Simulation summary

PBEsol run on single Rh adatom at an A step (with a square microfacet) of Au(111) (remark: the same calculation in r2SCAN+rVV10 missed its lab check on metal adatoms; the adatom is metastable, as it's lower once it enters or rearranges the surface) finished: adsorption energy at the step's foot, from the free atom (negative if bound) = -4.978 eV
LC-ωPBE-D3(BJ)/SMD//B3LYP-D4 with no outer waters run on aqueous conversion of [TaO(C3H2O4)(OH)3]²⁻ (distorted octahedral, singlet, ligand bound by 2 carboxyl O) to [TaO(C3H2O4)(OH)3(H2O)]²⁻ (octahedral, singlet, ligand bound by 1 carboxyl O), balanced by liquid water; ligand, in any protonation state: malonate (remark: not checked against measurements) finished: standard Gibbs energy change at 25 °C = 33.2 kJ/mol
DD-PBE0 on HSE06 geometries run on HfSiO4 [I41/amd], Al on Si's site next to N on O's site, charge +3, spin 1/2, about C1 symmetry, nucleus: Al with 4 O at 1.70 to 1.81 Å, part of the defect, 2.91 Å from the atom with the most spin (remark: the isotropic part lacks core polarization) finished: isotropic ²⁷Al hyperfine coupling a = -0.56 MHz, axial ²⁷Al hyperfine coupling b (A∥ = a + 2b) = 0.70 MHz
PBEsol on HSE06 geometries run on α-alumina, oxygen-site fluorine next to oxygen-site carbon, charge 0, spin 1/2, about C1 symmetry, nucleus: F with 2 Al at 1.84 to 1.90 Å, part of the defect, 2.71 Å from the atom with the most spin finished: net spin on the atom (in its Voronoi cell) = 0.002 electrons
PBEsol run on 4H-SiC(0001) surface with each topmost Si atom terminated by one H, band of the rock of CH3 bonded to Si (mixed with the antisymmetric Si-C stretch of CH3 bonded to Si; the 2nd highest in wavenumber of 3 such; 2 modes per cell) at the reacting site after the step Si-H* + SiMe3(NMe2) → Si-SiMe3* + HNMe2, 1.0 nm² cell (remark: not checked against measurements; the product may have lower forms) finished: infrared intensity (per cell, field normal to the surface) = 0.0 km/mol
RPBE on rescaled r²SCAN geometries run on TiAl (titanium aluminide) [P4/mmm], interstitial argon diffusion (remark: not checked against measurements; run without spin, though r2SCAN would give the crystal moments; reaching this path from the most stable site may cost more) finished: migration barrier for diffusion within the (001) plane (without zero-point energy) = 1.01 eV, migration barrier for diffusion within the (001) plane (with zero-point energy from r2SCAN) = 0.99 eV
HSE06 ΔSCF on r²SCAN geometries run on zinc-blende AlAs [F-43m], vacancy of Al next to a vacancy of As, charge 0, atom: As with 3 Al at 2.40 to 2.43 Å, 2.2 Å from the defect (remark: such values missed their lab check; one k-point can split like atoms by about 0.3 eV) finished: core-level As 3d binding-energy shift (relative to the perfect crystal) = -0.98 eV
PBE0-D3(BJ)/SMD//B3LYP-D4 run on aqueous cleavage of the Si-O bond of Si(OH)3-OPO(OH)2 (a cluster model of phosphosilicate glass) by HF with H3PO4, 3 further explicit waters, etchant at 1 mol/L, its parts already together, an alternative to the lowest path found, associative path (remark: this method missed its lab check) finished: Gibbs energy barrier at 25 °C (largest rise from the reactants or any minimum reached first) = 47.4 kJ/mol
RPBE run on Mg cluster with 6 atoms on Ta(110), unreacted with the surface (remark: the same calculation in r2SCAN+rVV10 missed its lab check; a larger cell may hold a lower, longer shape) finished: energy of the heaped or upright form less the flat-lying form = 0.76 eV
r²SCAN+rVV10 run on short-circuited Ru/wz-Al0.67Sc0.33N/Ru heterostructure with all layers (0001)-oriented, 8 cation planes thick, ordered alloy with zigzag chains of the rarer cation, hcp Ru strained to fit the film, abrupt single-domain model, with 2/3 N added for each outermost cation at its top interface, polarized toward the top interface, planes counted from the interface that the polarization points away from (remark: not checked against measurements) finished: out-of-plane polar cation-anion offset in cation plane 7 = 0.52 Å, out-of-plane polar cation-anion offset in cation plane 8 = 0.56 Å
r²SCAN+rVV10 run on 3-atom copper nucleus on the clean InP(110) surface, lowest form found, unreacted with the surface (remark: this method missed its lab check; an atom lies within the surface; may include a change of the surface itself; includes the cost of raising sunken adatoms to the surface; the intact adatom is only metastable; rests on an intact structure that is metastable against reacting with the surface; the flat form isn't level) finished: binding energy per atom against isolated adatoms (positive if bound) = 0.41 eV
G0W0@ωB97X-D3(BJ)//ωB97X-D3(BJ) run on gaseous PbOF, name: fluorooxolead (remark: not checked against measurements) finished: binding energy of occupied level 7 (counted from the highest, with levels of like energy grouped) = 13.3 eV, binding energy of occupied level 8 (counted from the highest, with levels of like energy grouped) = 13.9 eV, binding energy of occupied level 9 (counted from the highest, with levels of like energy grouped) = 17.0 eV, binding energy of occupied level 10 (counted from the highest, with levels of like energy grouped) = 26.9 eV, binding energy of occupied level 11 (counted from the highest, with levels of like energy grouped) = 29.2 eV, binding energy of occupied level 12 (counted from the highest, with levels of like energy grouped) = 34.1 eV
LAK on r²SCAN geometries run on a-InZnO (In:Zn = 1:2), Zn atom (bonded to 3 O; to 4 O without the defect; 1.70 Å from the defect) at an O vacancy (charge 0; the missing O was bonded to 4 Zn; nearest metals Zn at 1.4 Å, Zn at 1.6 Å, Zn at 1.7 Å, Zn at 2.3 Å and Zn at 3.1 Å) (remark: such values missed their lab check; a learned potential made the glass) finished: quadrupole coupling C_Q of ⁶⁷Zn = 36.8 MHz
r2SCAN run on BN (boron nitride) [F-43m], PKA on the B sublattice, bonded to 4 N, 184-atom cell at 0 K, kicked about 3° off [-1-1-1], 68° from pointing at a bonded neighbour, on a line that passes 0.2 Å from the N atom 4.7 Å ahead, one trajectory after a recoil of 61.6 eV (remark: not checked against measurements) finished: energy stored in the relaxed damage = 14.18 eV
BEEF-vdW on rescaled rev-vdW-DF2 geometries run on substitutional H at the Zr site 4.3 Å below the Si-terminated ZrSi2(021) surface, axes c < a < b, H sits at the side of the vacancy, whose formation is included (remark: the same calculation in rev-vdW-DF2 missed its lab check on pure metals) finished: substitution energy (H taken from gaseous ½ H2, Zr returned to solid Zr) = 4.78 eV, segregation energy (from the like site 4.6 Å deep, negative if this site is favored) = 0.13 eV
LAK on r²SCAN geometries run on Ga2O3 (amorphous), Ga atom (neighbours O at 1.86, 1.90, 1.92, 1.97 and 1.99 Å; nearest metal Ga at 2.95 Å; 3.68 Å from the defect) at an O vacancy holding one H (charge 0; as H on metal; the missing O was bonded to 3 Ga; nearest metals Ga at 1.9 Å, Ga at 2.2 Å, Ga at 2.3 Å, Ga at 3.0 Å and Ga at 3.5 Å) (remark: a learned potential made the glass; this form is never the stable one in HSE06) finished: net s spin on the atom (in its PAW sphere) = 0.002 electrons, net p spin on the atom (in its PAW sphere) = 0.002 electrons, net d spin on the atom (in its PAW sphere) = 0.001 electrons
ωB97M-V/SMD//B3LYP-D4 run on third intermediate in the aqueous cleavage of the Si-N bond of Si(NH2)2(OH)-N(SiH3)2 (a cluster model of silicon nitride) by F⁻ with NH4⁺, 3 further explicit waters, etchant at 1 mol/L, its parts already together, associative path; at this point: adduct finished: Si-N Wiberg bond order (bond to the leaving group) = 0.59, intrinsic atomic orbital charge on the central Si = 1.78 e, intrinsic atomic orbital charge on the leaving N = -1.33 e, Si-F Wiberg bond order (new bond) = 0.45
LAK on r²SCAN geometries run on amorphous In-Ga-Zn-O (In:Ga:Zn = 1:4:1), In atom (with a share of the trapped electrons; neighbours O at 2.14, 2.23, 2.35 and 2.62 Å; nearest metal Zn at 2.90 Å; 4.02 Å from the defect) at interstitial H (charge -1; as a hydroxyl; nearest metals Zn at 2.4 Å, Ga at 2.5 Å, In at 2.6 Å, Zn at 2.7 Å and Zn at 2.7 Å) (remark: such values missed their lab check, which had only other elements; a learned potential made the glass; it may ionize in a larger cell; metals trap two of the electrons, and in HSE06 such forms are almost never as stable as charge +1) finished: quadrupole coupling C_Q of ¹¹⁵In = -319 MHz, field-gradient asymmetry η = 0.60
harmonic transition-state theory on rev-vdW-DF2 run on reaction Al(CH3)2Cl* → Al(CH3)2* + Cl* on Al-terminated θ-CuAl2(001) precovered with 2.2 Me-amd per nm², 1.83 nm² cell, Me-amd: N,N'-dimethylacetamidinate (remark: this method missed its lab check on clean surfaces' barriers; the layer has a lower arrangement that the search missed; counts from the reactant's rearranged layer; the top may be too high, as its layer is in a higher form than the reactant's; may be too fast, as any rise to the separated fragments isn't counted) finished: log10 of the reaction probability per collision from the gas (300 °C, if the layer doesn't block it) = 0.0
r²SCAN+rVV10//rev-vdW-DF2 run on reaction N2H4* → 2 NH2* on Ru(0001) precovered with 1.3 chd per nm², 1.59 nm² cell, chd: 1,3-cyclohexadiene (remark: not checked against measurements; the search may have missed a lower arrangement of the layer) finished: reaction energy (each species adsorbed separately) = -1.88 eV
DD-PBE0 on HSE06 geometries run on monoclinic hafnium oxide, hafnium-site tantalum next to hafnium-site strontium, charge -2, spin 1/2, about C1 symmetry, nucleus: O with 3 Hf at 2.06 to 2.33 Å and 1 Ta at 2.29 Å, 2.29 Å from the atom with the most spin finished: isotropic ¹⁷O hyperfine coupling a = -0.35 MHz, axial ¹⁷O hyperfine coupling b (A∥ = a + 2b) = -3.52 MHz, net spin on the atom (in its Voronoi cell) = 0.037 electrons
rev-vdW-DF2 run on the reaction Ni(CH2CHCH2)(Cp)* → Ni(cyclo[CCHCHCHCH])(CH2CHCH2)* + H* on Ni-terminated δ-Ni2Si(100) (axes b < a < c) precovered with 2.9 N(CH3)2 per nm², 1.05 nm² cell (remark: this method missed its lab check on clean surfaces' barriers; the layer rearranges into a higher form than its reference, and a lower one may exist; it binds differently on the clean surface) finished: energy of the transition state less that on the clean surface, both relative to the gas = 1.42 eV
DD-PBE0 on HSE06 geometries run on HfZrO4 [Pc], Ta on Hf's site next to a vacancy of O, polar orthorhombic phase, Hf and Zr in alternate (001) planes, charge 0, spin 1/2, on the O site with 2 Hf and 2 Zr at a mean 2.19 Å, about C1 symmetry, nucleus: O with 2 Zr at 2.02 to 2.18 Å and 1 Hf at 2.08 Å, 3.5 Å from the atom with the most spin finished: isotropic ¹⁷O hyperfine coupling a = -12.1 MHz, axial ¹⁷O hyperfine coupling b (A∥ = a + 2b) = -2.61 MHz, quadrupole coupling eQVzz/h of ¹⁷O = 1.68 MHz, net spin on the atom (in its Voronoi cell) = 0.034 electrons
transition-state theory on PBEsol run on Ir/Pt(111) (single adatom, B step, triangular microfacet) (remark: the same calculation in r2SCAN+rVV10 missed its lab check on barriers; functionals disagree on its spin; the prefactor is assumed, and may be tenfold off) finished: rate per path of descending the step by exchange (25 °C) = 42000 s⁻¹, rate per path of descending the step by exchange (100 °C) = 1.5e+06 s⁻¹, rate per path of descending the step by exchange (250 °C) = 9.2e+07 s⁻¹, rate per path of descending the step by exchange (400 °C) = 8.9e+08 s⁻¹
r2SCAN run on ZrN [Fm-3m], Pd migration by the vacancy mechanism, on N's site, paired with a vacancy of N (remark: this method missed its lab check) finished: activation energy of diffusion at a fixed vacancy concentration = 3.35 eV
transition-state theory on rev-vdW-DF2//r²SCAN+rVV10 run on dried amorphous SiO2, with strained, exposed Si and 1.4 free OH per nm², reaction O-H* + WF6 → O-WF5* + HF (first ligand exchange), 1.45 nm² cell (remark: r2SCAN+rVV10 missed its lab check on barriers; one patch of a glass that a learned potential made) finished: log10 of the rate of crossing the barrier in s⁻¹ (from the gas at 1 Torr, per free site, 100 °C) = -4.7, log10 of the rate of crossing the barrier in s⁻¹ (from the gas at 1 Torr, per free site, 200 °C) = -3.6, log10 of the rate of crossing the barrier in s⁻¹ (from the gas at 1 Torr, per free site, 300 °C) = -2.8, log10 of the rate of crossing the barrier in s⁻¹ (from the gas at 1 Torr, per free site, 400 °C) = -2.2
r²SCAN+rVV10 with HSE06 band edges run on Ge4Se3S [P-1], germanium-site tungsten, an ordered alloy, on the 2i site with 1 S + 2 Se neighbours at a mean 2.53 Å (remark: spin-orbit coupling matters here, and is left out; less sure for a partly filled d or f shell) finished: transition level above valence band (-1/-2) = 1.15 eV, transition level below conduction band (-1/-2) = 0.31 eV
rev-vdW-DF2 run on adsorbate-free Ir(111), band of the C-H stretch of CH bonded to two C and Ru (5 modes per cell) at the reacting site after the step RuCp2 → Ru(C5H5)* + C5H5*, 1.0 nm² cell (remark: not checked against measurements; the product may have lower forms) finished: infrared intensity (per cell, field normal to the surface) = 1.6 km/mol
ωB97M-V//r²SCAN+rVV10 run on adsorbate-free InP(111)A in its (2×2) phase, neutral Sb atom on P's site, 1.80 nm² cell (remark: r2SCAN+rVV10 missed its lab check) finished: segregation energy from the sixth atomic layer to the second atomic layer (a fourfold site) (negative if favourable) = -0.32 eV, segregation energy from the sixth atomic layer to the second atomic layer (a threefold site) (negative if favourable) = -0.49 eV, segregation energy from the sixth atomic layer to the fourth atomic layer (negative if favourable) = -0.13 eV
r²SCAN+rVV10 run on co-substituted antipolar Pbca-ZrO2 with V at a cation fraction of 3.12% and N at an anion fraction of 1.56%, stress-free, one quasi-random Zr31VO63N cell finished: mean Bader charge of V = 2.16 e, mean Bader charge of Zr = 2.69 e, mean Bader charge of O = -1.34 e, mean Bader charge of N = -1.14 e
HSE06 on r²SCAN geometries run on a-GaZnO (Ga:Zn = 5:1), O atom (bonded to 1 Ga and 2 Zn; 3.18 Å from the defect) at an O vacancy (charge +2; the missing O was bonded to 3 Ga; nearest metals Ga at 2.3 Å, Ga at 2.3 Å, Ga at 2.9 Å, Ga at 3.0 Å and Zn at 3.3 Å) (remark: such values missed their lab check; a learned potential made the glass; includes a lasting rearrangement of the glass; the sign means little, as η is near 1) finished: quadrupole coupling C_Q of ¹⁷O = 5.41 MHz
r²SCAN with half a core hole run on amorphous In-Ga-Zn-O (In:Ga:Zn = 5:1:6), hydroxyl's O at interstitial H (charge +1) (remark: such values missed their lab check; a learned potential made the glass; some sites aren't minima in HSE06; some sites include a lasting rearrangement of the glass) finished: scatter (1σ) of the shift of the centroid of the O K-edge absorption (over 30 sites) = 0.23 eV, shift of the centroid of the O K-edge absorption (relative to the same atom without the defect, mean over the 11 sites where it's bonded to 2 In and 1 Zn) = 1.42 eV, shift of the centroid of the O K-edge absorption (relative to the same atom without the defect, mean over the 7 sites where it's bonded to 3 In) = 1.58 eV, shift of the centroid of the O K-edge absorption (relative to the same atom without the defect, mean over the 8 sites where it's bonded to 1 In and 2 Zn) = 1.41 eV